First-principles data

Compound & Symmetry & Theory & Remark & Result \\
\hline
C$_{24}$H$_{30}$B$_2$N$_2$O$_2$ & P-1 & r2SCAN+rVV10 & - & formation energy per atom -0.18 eV/atom \\
YNi2GeP & I4mm & r²SCAN & - & elastic shear modulus 74.5 GPa; E 190 GPa; negative ratio of transverse to axial strain 0.28; calculated density 6.92 g/cm^3; B 142 GPa; elastic anisotropy index Aᵁ 0.26 \\
YTeS & Immm & r2SCAN+rVV10 & - & average volume per atom 26.1 Å3/atom \\
HfTiN & C2/m & r²SCAN & - & DOS(E$_F$) (with SOC) 0.78 per eV per atom; cohesive energy per atom with spin-orbit coupling (SOC) 6.53 eV/atom \\
C$_{18}$H$_{26}$Mo$_4$N$_6$O$_{14}$ & P-1 & r2SCAN+rVV10 & - & average N Bader charge -1.00 e; average H Bader charge 0.14 e; average Mo Bader charge 2.75 e; average C Bader charge 0.28 e; average O Bader charge -0.98 e \\
Y2Mg3Cu4 & C2/m & r²SCAN & metallic, and in good metals electrons carry most of the heat & ratio of bulk modulus to shear modulus 2.83; longitudinal speed of sound 4.50 km/s; shear sound velocity 2.21 km/s; average sound speed v$_{avg}$ 2.48 km/s; Debye characteristic temperature 276 K; κ$_L$,min 0.69 W m⁻¹ K⁻¹ \\
TbRh3B & Pm-3m & r²SCAN & - & minimum Rh–B interatomic distance 2.09 Å; minimum Tb–Rh interatomic distance 2.95 Å \\
Sc6SiTe3Se2 & C2/m & r²SCAN & - & average Sc Bader charge 1.56 e; average Si Bader charge -2.25 e; average Te Bader charge -1.35 e; average Se Bader charge -1.54 e \\
Ti$_6$CCl$_{12}$ & P1 & r2SCAN+U & - & effective mass of electrons 17.00 mₑ \\
WNi$_4$Pt & F-43m & r²SCAN & - & CIELAB lightness 86; CIE 1976 a* coordinate -4; yellowness (b*) 6; chroma C* 7 \\
Tl$_2$Ba$_3$UO$_9$ & P-3m1 & HSE & - & computed electronic band gap 2.30 eV \\
Ca$_3$NiP$_4$ & Immm & r²SCAN & - & Ca 3d partial density of states at the Fermi level per eV per Ca atom 0.11; Ni 3d partial density of states at the Fermi level per eV per Ni atom 0.50; P 3p partial density of states at the Fermi level per eV per P atom 0.22 \\
Y$_2$ZrIn$_3$ & P4/mmm & r²SCAN & - & free-carrier plasma frequency 3.96 eV; square root of the mean-square Fermi velocity 4.64 ×10⁵ m/s; figure of merit ρ$_{0λ}$ 16.5 ×10⁻¹⁶ Ω m²; minimum plasma frequency 2.96 eV; largest principal plasma frequency 4.37 eV; resistivity × MFP along the best axis 13.5 ×10⁻¹⁶ Ω m² \\
Sr$_2$Au$_6$GaSn & Pmmn & r²SCAN & - & mean Bader atomic volume of strontium 19.9 Å^3; mean Bader atomic volume of gold 26.5 Å^3; mean Bader atomic volume of gallium 15.4 Å^3; mean Bader atomic volume of tin 24.9 Å^3 \\
ordered NaBa$_{0.5}$Ca$_{0.5}$Br$_3$ & R3 & r2SCAN+rVV10 & - & absolute value of eQV_zz/h at the calcium nucleus 0.136 MHz; highest pure quadrupole resonance frequency of calcium 0.029 MHz \\
Ba$_3$CuSb$_2$O$_9$ & C2/m & r²SCAN & - & hole effective mass along the b axis 0.72 mₑ; m*$_h$ (25° off [10−1]) 12 mₑ \\